| crystal | symmetry | case | method | remark | result |
|---|---|---|---|---|---|
| gas-phase dissociation As(NEt2)2(OH) → As(NEt2)2 + OH | - | - | r2SCAN-D4//ωB97X-D3(BJ) | not checked against measurements | bond dissociation energy at 0 K 3.47 eV |
| Si(111), with one OH on each top Si atom | - | Cl atom (bonded to Hf; one of 4 alike) of intact adsorbed HfCl4, coverage 0.87 per nm² | r2SCAN ΔSCF on r2SCAN+rVV10 geometries | not checked against measurements; an idealized termination | core-level Cl 2p3/2 binding-energy shift (relative to Cl bonded to Hf in gaseous HfCl4) -2.87 eV; initial-state part of the Cl 2p3/2 shift (relative to Cl bonded to Hf in gaseous HfCl4) -1.61 eV; final-state (screening) part of the Cl 2p3/2 shift (relative to Cl bonded to Hf in gaseous HfCl4) -1.26 eV |
| extra Zn atom at an interstitial site near the amorphous HfO2/amorphous InGaZn4O7 interface | - | 0.5 Å into the amorphous HfO2 from interface 2, bonded to 5 O at charge +2 | TASK | one site in one model; shallow levels aren't counted | stable charge across the gap of amorphous InGaZn4O7 2 e |
| InAl7N8 | Cm | Sc on Al's site, an ordered alloy, on the 2a site with 4 N neighbours at a mean 1.91 Å | r2SCAN meta-GGA | - | unpaired electrons (charge +1) 1; unpaired electrons (charge 0) 0.0 |
| reaction Ru(Me-amd)2(CO)2* → Ru(Me-amd)(CO)2* + Me-amd* on Ru(0001) precovered with 13.2 Al per nm² | - | 1.59 nm² cell, Me-amd: N,N'-dimethylacetamidinate | optB88-vdW//rev-vdW-DF2 | the same calculation in rev-vdW-DF2 missed its lab check on clean surfaces' barriers; the surface itself rearranges; the search may have missed a lower arrangement of the layer; DFT didn't follow the whole path | energy of the transition state relative to the gas-phase reactant -1.75 eV |
| CH3O* → HCHO* + H* on Al/Cu-terminated η2-CuAl(001) (axes b < c < a) | - | - | RPBE//rev-vdW-DF2 | - | activation barrier from the adsorbed reactant 1.47 eV |
| amorphous La2O3 | - | one He atom, at one cell's lowest site, centred 0.63 Å from the nearest atom of the undisturbed glass, closest contact He to La 2.69 Å | PBE0-D3(BJ) on r2SCAN+rVV10 geometries | not checked against measurements; a learned potential made the glass; bonds of the glass change; counted from a lower form of the glass | solution energy (from the free gas, negative if bound) 0.22 eV |
| SiH3 adsorbed on Ru/Si-terminated CsCl-type RuSi(110) precovered with 16.5 Ru per nm² | - | A = 0.97 nm² | rev-vdW-DF2 | the program warned about an electronic state | shortest bond from adsorbate Si to surface Ru 2.36 Å; shortest bond from adsorbate H to surface Ru 1.68 Å; longest Si-H bond length within the adsorbate 1.80 Å |
| ligand redistribution Hf(CH3)F3(g) + Al(CH3)3(g) → Hf(CH3)2F2(g) + Al(CH3)2F(g) | - | - | collision-limit rate theory on PW6B95-D3(BJ)//ωB97X-D3(BJ) | not checked against measurements; no saddle was found, and the real rate may be far lower; the pair may be trapped as a complex | log10 of an upper bound on the rate constant in cm³ molecule⁻¹ s⁻¹ (100 °C, high-pressure limit) -11.8; log10 of an upper bound on the rate constant in cm³ molecule⁻¹ s⁻¹ (200 °C, high-pressure limit) -11.1; log10 of an upper bound on the rate constant in cm³ molecule⁻¹ s⁻¹ (300 °C, high-pressure limit) -10.7; log10 of an upper bound on the rate constant in cm³ molecule⁻¹ s⁻¹ (400 °C, high-pressure limit) -10.3 |
| extra H atom at an interstitial site near the amorphous Al2O3/amorphous Si3N4 interface | - | 4.0 Å into amorphous Si3N4 from interface 2, bonded to 1 N at charge +1 and to 1 N at charge -1, EF at the VBM of amorphous Si3N4, H2 molecule reference | r2SCAN meta-GGA | one site in one model; not checked against measurements | formation energy (charge +1) -2.42 eV |
| the aqueous cleavage of the Ge-O bond of Ge(GeH3)3-OGeH3 (a cluster model of germanium's native oxide) by acid hydrolysis with H3O⁺ | - | 3 further explicit waters, etchant at 1 mol/L, associative path | PBE0-D3(BJ)/SMD//B3LYP-D4 | this method missed its lab check; no saddle was found, so a constrained structure stands in for it | Gibbs energy of the first transition state relative to the separated reactants (Ge-O forms, 25 °C) 38.3 kJ/mol |
| homogeneous gas reaction in which CoCl2 oxidatively adds SiH2Cl2 to afford Co(SiH2Cl)Cl3 | - | - | PBE0-D3(BJ)//ωB97X-D3(BJ) | the same calculation in ωB97M-V missed its lab check on activation energies | activation enthalpy at 298 K (from separated reactants, sextet path) 350.8 kJ/mol |
| a free-standing (10-10) film of 6 cation layers cut from wurtzite (P63mc) AlN | - | 3×2 cell, bare, doped with 1 Sc for Al per 92 Å² cell, dopants in the outermost cation layer | r2SCAN+rVV10 | not checked against measurements | mean change on doping in the bond vectors of cation layer 1 (counted from the face near the dopants) 0.07 Å; mean change on doping in the bond vectors of cation layer 2 (counted from the face near the dopants) 0.02 Å; mean change on doping in the bond vectors of cation layer 3 (counted from the face near the dopants) 0.00 Å; mean change on doping in the bond vectors of cation layer 4 (counted from the face near the dopants) 0.00 Å; mean change on doping in the bond vectors of cation layer 5 (counted from the face near the dopants) 0.00 Å; mean change on doping in the bond vectors of cation layer 6 (counted from the face near the dopants) 0.00 Å |
| the reaction AlH(CH3)2* → Al(CH3)2* + H* on Al/Rh-terminated RhAl(110) precovered with 5.9 Cl per nm² | - | 1.01 nm² cell | rev-vdW-DF2 | this method puts whole depositions too far uphill; a bond is so stretched that an adsorbate may be little more than its pieces; the layer rearranges into a higher form than its reference, and a lower one may exist; it may split as it lands | reaction energy (each species adsorbed separately) -0.08 eV |
| amorphous Ga-Zn-O with Ga:Zn = 2:1 | - | O atom (bonded to 3 Ga and 1 Zn; 2.94 Å from the defect) at interstitial H (charge +1; as a hydroxyl; nearest metals Zn at 2.4 Å, Ga at 2.4 Å, Ga at 2.5 Å, Zn at 2.6 Å and Ga at 2.7 Å) | r2SCAN meta-GGA | such values missed their lab check; a learned potential made the glass | quadrupole coupling C_Q of ¹⁷O 4.01 MHz; field-gradient asymmetry η 0.32 |
| amorphous In-Zn-O with In:Zn = 1:2 | - | Zn atom (bonded to 5 O; 2.45 Å from the defect) at interstitial H (charge +1; as a hydroxyl; nearest metals Zn at 2.5 Å, Zn at 2.6 Å, Zn at 2.6 Å, Zn at 2.7 Å and Zn at 2.9 Å) | r2SCAN meta-GGA | not checked against measurements; a learned potential made the glass; without the cell's charged background, about 0.2 eV higher per unit of positive charge; with the core hole its sign may differ | initial-state Zn 1s binding-energy shift (relative to its element's mean in the defect-free film) 0.03 eV; initial-state Zn 1s binding-energy shift (relative to the same atom without the defect) 0.10 eV |